Calculated properties

| crystal | symmetry | method | remark | magnetic moment per atom [μB per atom] |
|---|---|---|---|---|
| Sr2RaTeO6 | Imm2, #44 | DFT-r2SCAN | - | 0.00 |
| Lu2Ca2S5 | Amm2, #38 | r²SCAN+rVV10 | - | 0.00 |
| FeCoRb2O4 | C2, #5 | r²SCAN+U | - | 0.00 |
| LiPN2 | I-42d, #122 | HSEsol | - | 0.00 |
| Li2OsVO6 | R3 | DFT-r2SCAN | - | 0.00 |
| Fe2MnVSb2 | P-4m2, #115 | r²SCAN+rVV10 | - | 0.33 |
| BiLa3S6 | P2_1/m, #11 | r²SCAN+rVV10 | - | 0.00 |
| MnNi3Cl8 | P2/m, #10 | r²SCAN+U | the magnetic order is undecided | 0.00 |
| AgLu17Sr6O32 | Pm, #6 | PBE0 | - | 0.00 |
| Mn2Li4Sb3 | Imm2, #44 | DFT-r2SCAN | - | 1.00 |
| Ca2Co3Ge5 | C2/c | DFT-r2SCAN | - | 0.00 |
| TiPO4 | I4_1/amd, #141 | DFT-r2SCAN | - | 0.17 |
| TlMnCrO4 | P1 | r²SCAN+rVV10 | the magnetic order is undecided | 0.29 |
| CdAu2Sm2 | P4/mbm, #127 | DFT-r2SCAN | 4f moments left out | 0.00 |
| Sb2OCl8 | P-1, #2 | r²SCAN+D4 | - | 0.00 |
| NiCaLiF6 | C2/c, #15 | DFT-r2SCAN | the magnetic order is undecided | 0.00 |